First-principles data

At the r2SCAN meta-GGA level, MgTe (space group F4̄3m, No. 216) (-3% biaxial strain in the (111) plane, other dimensions held) shows a ΔE vs. the undeformed cell of 17.19 meV per atom and an average in-plane stress (tensile positive) of -2.935 GPa. At the HSE06 hybrid DFT level, AgAl₆ (space group C2/m, No. 12) (remark: without LO-TO splitting) shows a maximum zone-center phonon frequency (no LO-TO splitting) of 319 1/cm.